Task: estimate the PET-MAD-S 1.6 (machine-learned potential) result for Hf2ZrTaSe8 (space group C2/m) (remark: doubtful: it includes the strain energy of another functional's geometry).
Answer: energy of formation -1.36 eV/atom

Task: estimate the PBE+D4 result for Li2Zn (space group R3m, #160).
Answer: volume 16.2 Å³/atom

Q: What does GGA-PBE give for A15 Mo3Al (space group Pm-3n, #223)?
A: The lattice constant a is 4.969 Å.
Measurements on it find a = 4.95 Å (A15).

Q: What does PBE+U give for Cs4NaLiCo2F12 (space group R3m, #160) (remark: doubtful: it includes the strain energy of another functional's geometry)?
A: The energy of mixing from Cs2NaCoF6 and Cs2LiCoF6 in the R-3m structure is 0.320 meV/atom.

Q: What does GGA-PBEsol give for P substituting for Se in TiSnSe (space group P3m1) (1 in 9)?
A: The density of states within about 0.4 eV of the Fermi level is 0.619 states/eV per atom.

Q: What does PET-MAD-S 1.6 (machine-learned potential) give for In substituting for Au in Au (space group Im-3m) (1 in 32)?
A: The substitution energy is -0.47 eV.

Task: estimate the GGA-PBEsol result for yttrium replacing zirconium (site 1 of 2) in HfZr3O8 (space group Pmm2, #25) (1 of 6 replaced) (remark: doubtful).
Answer: net spin moment of the cell 0.422 μB and largest spin moment on one atom 0.063 μB

Task: estimate the PBE0@PBE result for an atomically thin sheet of WMoS2Te2 (space group Cm, #8) (1-layer).
Answer: calculated band gap 2.32 eV

Task: estimate the LDA result for the (110) surface of NaLiSe (space group F-43m) (4.6 Å film) (remark: doubtful: the cells may differ in a second way, such as a distortion that only some of them made, so their differences needn't come from the stated change).
Answer: calculated band gap 2.61 eV

Task: estimate the HSE result for an atomically thin sheet of B6C3SeS2 (remark: doubtful).
Answer: ionization energy 5.29 eV

Task: estimate the PET-OMat-S (machine-learned potential) result for the β-tin silicon (110) surface (d_slab = 8.5 Å).
Answer: surface energy 1.07 J/m2
In experiments on Si (Fd-3m), the surface energy is 1.81 J/m² (single crystal, (110) face, double cantilever beam).

Q: What does HSE06@PBE give for the wurtzite gallium nitride (10-10) surface (d_slab = 8.3 Å)?
A: The calculated band gap is 2.86 eV.
Experimentally, bulk GaN (hexagonal, P63mc) has a band gap of 3.4 eV.

Task: estimate the GGA-PBEsol result for fluorine replacing oxygen (site 3 of 4) in K6Si2O7 (space group P2_1/c, #14) (1 of 14 replaced).
Answer: substitution energy 1.27 eV

Task: estimate the PBE+D3(BJ) result for In6Te2SeS3 (space group Cm, #8).
Answer: energy of formation -0.44 eV/atom

Q: What does r2SCAN+D3(BJ) give for an atomically thin sheet of Sb3GaSe4Te2 (space group Cm, #8) (1-layer) (remark: doubtful)?
A: The ionization energy is 4.98 eV.

Task: estimate the GGA-PBEsol result for the Mg3Au (0001) surface (space group P6_3/mmc, #194) (d_slab = 17.0 Å).
Answer: mean distance to the nearest neighbour 2.739 Å, distance between the film's outermost nuclei 15.44 Å and shortest distance between two atoms 2.683 Å

Q: What does PBE+D3(BJ) give for sulfur replacing arsenic in wurtzite aluminum arsenide (1 of 18 replaced) (remark: doubtful)?
A: The net spin moment of the cell is 0.005 μB and the largest spin moment on one atom is 0.000 μB.

Q: What does LDA give for an atomically thin sheet of NbWS4?
A: The density of states within about 0.4 eV of the Fermi level is 0.441 states/eV per atom.

Q: What does PET-OMAD-S (machine-learned potential) give for tungsten carbide (space group P6_3mc, #186)?
A: The energy of formation is 0.52 eV/atom.
Experiment gives WC (α, P-6m2) a formation enthalpy of -9.67 kcal/mol, or -0.21 eV/atom (298.15 K).

Task: estimate the PBE+D3(BJ) result for ZrSnSSe3 (space group Cm, #8).
Answer: volume 24.5 Å³/atom

Task: estimate the PBE+D3(BJ) result for a sheet of AuBiAsCl (space group R3m) (1 layer).
Answer: cleavage energy 0.50 J/m2

Q: What does GGA-PBEsol give for the pyrite-type tin dioxide (001) surface (d_slab = 10.2 Å)?
A: The electron affinity is 6.68 eV.
In the lab, SnO2 (P42/mnm) shows an electron affinity of 4.8 eV.

Task: estimate the rev-vdW-DF2 result for a neutral zirconium-on-hafnium antisite defect in HfZr2S6 (space group P-3m1, #164) (36-atom supercell, referenced to the pure elements).
Answer: defect formation energy 0.06 eV

Q: What does vdW-DF give for the silver (001) surface (space group Fm-3m, #225) (d_slab = 12.2 Å)?
A: The work function is 4.13 eV.
Measurements on the (001) surface of Ag (Fm-3m) find a work function of 4.64 eV (fcc, single crystal, (001) face).